Simulation summary

* ZrW3Si8 in Cm: RPBE density of states within about 0.4 eV of the Fermi level 0.411 states/eV per atom